First-principles data

With DFT-r2SCAN, we obtain for Ti<sub>3</sub>VGeSi<sub>7</sub> in P2 a density of states within about 0.4 eV of the Fermi level of 0.320 states/eV per atom.
With r2SCAN-L, we obtain for Ti<sub>2</sub>Cr<sub>2</sub>C<sub>3</sub>N in R-3m (remark: doubtful: it includes the strain energy of another functional's geometry) a formation energy of -0.7 eV per atom.